| crystal | symmetry | case | method | calculated largest energy gap near the Fermi level [eV] | calculated energy separation between the highest filled and lowest empty states [eV] | observed |
|---|---|---|---|---|---|---|
| Mo3S4 | R-3 | O replacing S (4-fold site), on 1 of 16 sublattice sites | LDA | 0.476 | 0.000 | undoped Mo3S4 (Mo6PbS8 type, R-3): band gap = 0 eV (a metal, no gap) |